antiparallel heterostructure with MgBr$_{2}$ as the upper layer and SnSe$_{2}$ as the lower layer, at the midpoint of the AbC AcB to AbC BaC sliding path, stacking written from the bottom layer up, anion sites capitalized, lattice mismatch fully accommodated by strain by optB86b-vdW (remark: not checked against measurements) -> electrostatic potential step (vacuum above minus below) 127.1 mV
W(110)-(2×1)-O (θ = 1/2, 3-fold hollow sites), surface W atom (bonded to 2 O and 10 W, and to C of the adsorbate; 1.1 Å below the adsorbate-free surface's top heavy atom) beside the adsorbed product of the step ZnEt2 → ZnEt* + Et*, adsorbed at a surface density of 0.88 × 10¹⁴ per cm² by PBEsol ΔSCF on r2SCAN+rVV10 geometries (remark: its lab check passed, but had no case like this; the product may have lower forms) -> core-level W 4f7/2 binding energy (from the Fermi level, calibrated to one measured line) 31.85 eV, core-level W 4f7/2 binding-energy shift (relative to the substrate's own line) 0.46 eV
NbC (Fm-3m), interstitial O, another low site, O takes a site of C and pushes that atom out, O next to 6 Nb and 1 C, host C displaced off the lattice sites, 0.36 Å from the nearest ideal C site by r²SCAN -> shortest O-Nb distance 2.18 Å, shortest O-C distance 2.47 Å
gas-phase protolysis Co(acac)2 + (CH3)2NNH2 → Co(CH3N(CH3)NH)(acac) + Hacac, Hacac: acetylacetone (enol), acac: acetylacetonate by ωB97X-D3(BJ) -> H-O distance (new bond in the second product) 1.01 Å, H-O Mayer bond order (new bond in the second product) 0.86
Si(100)-(2×1), with one F on each dimer atom, C atom (in C6H15O3Si; bonded to 3 H and C; one of 3 alike) of reacted Si(OEt)4 (split into C6H15FO3Si (with F from the slab, with no bond to the surface) and C2H5O (on Si)), coverage 0.85 per nm² by HSE06 ΔSCF on r2SCAN+rVV10 geometries (remark: not checked against measurements; other products may be lower) -> core-level C 1s binding-energy shift (relative to C bonded to 3 H and C in gaseous Si(OEt)4) -0.17 eV
hexagonal La2O3 (P-3m1), Hf on La's site, charge +1, on the O site with 4 La at 2.37 to 2.45 Å, atom: O with 4 La at 2.30 to 2.57 Å and 3 O at 2.85 to 2.87 Å, part of the defect by HSE06 ΔSCF on r2SCAN geometries (remark: such values missed their lab check) -> core-level O 1s binding-energy shift (relative to the mean over O's sites in the perfect crystal) -0.02 eV
CH$_{3}$CH(CH$_{3}$)NC(CH$_{2}$)NCH(CH$_{3}$)CH$_{3}$ elimination step Cu(CH$_{3}$CH(CH$_{3}$)NC(CH$_{2}$)NCH(CH$_{3}$)CH$_{3}$)* ⟶ Cu* + CH$_{3}$CH(CH$_{3}$)NC(CH$_{2}$)NCH(CH$_{3}$)CH$_{3}$* on an η2-CuAl(001) slab with mixed Al/Cu termination (lattice axes b < c < a) by r2SCAN+rVV10//rev-vdW-DF2 (remark: the same calculation in rev-vdW-DF2 missed its lab check) -> activation barrier from the adsorbed reactant 1.09 eV
rearranged form of bare β-Si3N4(0001), one impact of a neutral 25 eV N atom, incident along the normal, aimed at a point 0.1 Å from the highest Si atom, on a line that passes 0.10 Å from Si 0.6 Å below the top and 1.66 Å from N at the top, slab at 0 K, at the moment of the greatest force on the projectile by r2SCAN+rVV10 on r2SCAN geometries (remark: not checked against measurements; one trajectory, not a mean) -> potential energy (relative to the slab at rest and the projectile far away) 17.28 eV
otherwise H-terminated Ge(001)-(2×1), reaction GeH3C4H9(g) → GeH2C4H9* + H* (dissociative adsorption) at the two atoms of one dimer (bare Ge and bare Ge), lateral cell area of 2.56 nm² by HSE06-D3(BJ)//r2SCAN+rVV10 with a ωB97M-V cluster correction (remark: r2SCAN+rVV10 missed its lab check on barriers) -> activation barrier (from the adsorbed state) 0.65 eV, transition-state energy (relative to the separated reactants) -0.01 eV, reverse barrier 2.13 eV, overall barrier (largest rise from any state to a later one) 0.65 eV
octafluorocyclobutane adsorbed on hydroxylated monoclinic HfO2(001), with 7.6 bridging OH per nm², adsorbed without dissociation, 0.95/nm² by RPBE-D3//r2SCAN+rVV10 (remark: not checked against measurements) -> adsorption energy (negative if bound) -0.26 eV
amorphous indium gallium zinc oxide with an atomic ratio of In:Ga:Zn = 2:1:2, O atom (bonded to 1 Ga and 3 Zn; 3.36 Å from the defect) at an O vacancy (charge 0; the missing O was bonded to 1 In, 1 Ga and 1 Zn; nearest metals Ga at 1.6 Å, In at 1.6 Å, Zn at 2.0 Å, In at 3.3 Å and Zn at 3.4 Å) by LAK on r2SCAN geometries (remark: such values missed their lab check; a learned potential made the glass) -> quadrupole coupling C_Q of ¹⁷O 2.96 MHz
alpha-aluminum(III) oxide, H interstitial next to C replacing O ($\mathrm{H_{i}}$–$\mathrm{C_{O}}$), net magnetization 0 μB (q = +3), 1 μB (q = +2), metastable geometry for q = +2 by HISS (remark: it has rearranged away from the named sites; one charge is never the lowest (negative U)) -> mass-weighted displacement ΔQ between the charge states (+3/+2) 3.52 amu^½ Å, largest displacement of an atom between the charge states (+3/+2) 0.66 Å
OsAl (Pm-3m), free-standing 0.75 nm thick (100) film, 5 atomic layers, both faces Al-terminated by PBEsol + non-self-consistent spin-orbit coupling on rescaled r2SCAN geometries -> density of states at the Fermi level 0.257 states/(eV atom)
hydroxylated rutile SnO2(110), with 4.7 terminal OH and 4.7 bridging OH per nm², Cl atom (in Cl3Ti; bonded to Ti; accepting 2 H bonds from O) of the adsorbed product of the step O-H* + TiCl4 → O-TiCl3* + HCl, coverage 0.78 per nm² by r2SCAN ΔSCF on r2SCAN+rVV10 geometries (remark: not checked against measurements; the product may have lower forms) -> core-level Cl 2p3/2 binding-energy shift (relative to Cl bonded to Ti in gaseous TiCl4) -2.28 eV, initial-state part of the Cl 2p3/2 shift (relative to Cl bonded to Ti in gaseous TiCl4) -1.34 eV, final-state (screening) part of the Cl 2p3/2 shift (relative to Cl bonded to Ti in gaseous TiCl4) -0.94 eV
reaction Al(N(CH3)2)2Br* → Al(N(CH3)2)Br* + N(CH3)2* on Al-terminated D023-ZrAl3(110) by harmonic transition-state theory on optB88-vdW//rev-vdW-DF2 (remark: the same calculation in rev-vdW-DF2 missed its lab check on barriers) -> log10 of the forward rate constant in s⁻¹ (200 °C) 6.2, log10 of the forward rate constant in s⁻¹ (300 °C) 7.5, log10 of the forward rate constant in s⁻¹ (400 °C) 8.3, log10 of the backward rate constant in s⁻¹ (300 °C, per site at unit coverages) 4.1, log10 of the reaction probability per collision from the gas (300 °C) 0.0
C-type dysprosium sesquioxide, Hf replacing Dy ($\mathrm{Hf_{Dy}}$), substitutional 8a site bonded to 6 O, mean bond length at the site 2.28 Å, atoms exchanged with the pure elemental phases by rev-vdW-DF2 with HSE06 band edges (remark: a lower state may be missing; the guest's 4f shell is frozen; not checked against measurements) -> formation energy with Fermi level in mid gap -0.70 eV
HCO(ads) → CO(ads) + H(ads) on Ti$_{5}$Si$_{3}$(0001) with mixed Si/Ti termination by harmonic transition-state theory on rev-vdW-DF2 (remark: this method missed its lab check on barriers; the program warned about an electronic state) -> log10 of the forward rate constant in s⁻¹ (200 °C) 2.9, log10 of the forward rate constant in s⁻¹ (300 °C) 4.7, log10 of the forward rate constant in s⁻¹ (400 °C) 6.1, log10 of the backward rate constant in s⁻¹ (300 °C, per site at unit coverages) -1.0
clean Si(001)-2x1 with its in-plane lattice constant changed by −3.0%, neutral Sb atom on Si's site, lateral cell area of 2.22 nm² by rev-vdW-DF2//r2SCAN+rVV10 (remark: r2SCAN+rVV10 missed its lab check; may include the trapping of the dopant's carrier) -> segregation energy from the ninth atomic layer to the sixth atomic layer (negative if favourable) -0.11 eV
hexagonal titanium diboride (TiB$_{2}$) (P6/mmm), Zr replacing Ti ($\mathrm{Zr_{Ti}}$) by RPBE on r2SCAN geometries (remark: not checked against measurements; may not be converged with the cell's size) -> solution energy (against bulk Zr and bulk Ti) 0.62 eV
c-boron nitride, missing B atom next to C replacing N ($\mathrm{v_{B}}$–$\mathrm{C_{N}}$), charge -1, spin 1/2, about Cs symmetry, nucleus: N with 3 B at 1.50 to 1.52 Å, with the most spin, mean of 2 alike by r2SCAN on HSE06 geometries (remark: in a test radical the isotropic part was over 25% off the all-electron value) -> isotropic ¹⁴N hyperfine coupling a 50.5 MHz, axial ¹⁴N hyperfine coupling b (A∥ = a + 2b) 22.6 MHz
4H-carborundum (P6$_{3}$mc), Ga replacing Si next to B replacing C ($\mathrm{Ga_{Si}}$–$\mathrm{B_{C}}$), 4H polytype, charge -1, spin 1/2, on the hexagonal site of Si and the quasi-cubic site of C, about Cs symmetry, nucleus: C with 3 Si at 1.85 to 1.86 Å and 1 Ga at 1.98 Å, 3.28 Å from the atom with the most spin, mean of 2 alike by r2SCAN on HSE06 geometries -> net spin on the atom (in its Voronoi cell) 0.055 electrons
In-Ga-O in the amorphous phase (In:Ga at. ratio 1:1), O atom (bonded to 1 In and 2 Ga at 1.87 to 2.18 Å), pristine, quenched model 7 by LAK on r2SCAN geometries (remark: such values missed their lab check; a learned potential made the glass; the sign means little, as η is near 1) -> quadrupole coupling C_Q of ¹⁷O -4.27 MHz
substitutional Sc at a top-layer Ni site of the Ni-terminated δ-Ni$_{2}$Si(100) surface, b < a < c setting by rev-vdW-DF2 (remark: this method missed its lab check on pure metals) -> segregation energy (from the like site 4.4 Å deep, negative if this site is favored) -1.10 eV
a free-standing (100) film of 6 cation layers cut from β (C2/m) Ga2O3, indexed on a 12.2 × 3.0 × 5.8 Å cell, 2×1 cell, bare, doped with 1 Sn for Ga and 1 N for O per 35 Å² cell, dopants in the second cation layer by r2SCAN+rVV10 (remark: this method missed its lab check) -> segregation energy from the film's middle (negative if favorable) -0.088 eV per Sn